Calculated properties

At the HSE06 hybrid DFT level, an added F atom (bonded to 1 Si at 1.62 Å; 0.6 Å into the Si from the interface) at a regular Si-Si bond with added F (charge 0; spin moment 1 μB; 0.9 Å into the Si from the interface) in a stack of Si4O5N2/Si(001) interface (remark: one small model of the interface; a bond of the stack has broken) shows a ground-state F partial charge from intrinsic atomic orbitals of -0.54 e.